When Sn2AlTaO6 (space group P4/mmm) is calculated with GGA-PBEsol, the directionally averaged hole effective mass (harmonic mean) is 0.348 m_e.

We ran GGA-PBEsol on HfTi3Si4 (space group Pmmm) and found that its DOS near E_F (about ±0.2 eV) is 0.531 states/eV per atom.

We ran r2SCAN+rVV10+SOC on ordered Hf0.4Zr0.6N (space group R-3m) (remark: doubtful: it includes the strain energy of another functional's geometry) and found that its E_form is -2.00 eV per atom.

We ran PBE+D3(BJ) on InGaPSb (space group R3m) (+1.5% biaxial strain in the (0001) plane) and found that its energy relative to the unstrained structure is 4.631 meV atom⁻¹ and its mean in-plane normal stress in the tension-positive convention is 1.759 GPa.

When gamma′-NbCo3 is calculated with GGA-PBEsol, the crystallographic density D_x is 9.736 g/cm3, the mean nearest-neighbour (NN) spacing is 2.534 Å, the a-axis lattice constant is 3.583 Å and the avg. NN distance at the Co site (12 neighbors) is 2.534 Å.

We ran DFT-LDA on α-Sr3P2O8 (space group R-3m) (+0.8% biaxial strain in the (0001) plane) and found that its electron band mass is 0.45 m_e.

We ran GGA-PBEsol on orthorhombic PtSi (-4.5% equibiaxial strain in (001)) and found that its d_max from Si to its first coordination shell is 2.710 Å and its strain component in the direction normal to (001) is 5.067 %.

When ordered CsPbBr1.5I1.5 (space group Pmmm) (pressure: 2 GPa) is calculated with r²SCAN, the V/N is 42.6 Å^3/atom.